alpha-titanium nitride bromide by HSE06 => calculated Eg 1.60 eV